Simulation summary

Calculations on the second transition state in the aqueous cleavage of the Si-O bond of Si(OH)2-O in the ring Si(OH)2O(SiH2O)2 (a cluster model of strained SiO2) by OH⁻ with N(CH3)4⁺ (3 further explicit waters, etchant at 1 mol/L, its parts already together, associative path; at this point: Si-O breaks) with ωB97M-V/SMD//B3LYP-D4 yield a WBI of the Si–O bond to the leaving group of 0.26, a charge of the central Si in Knizia's intrinsic atomic orbital scheme of 1.88 e and an IAO partial charge of the leaving oxygen atom of -1.05 e.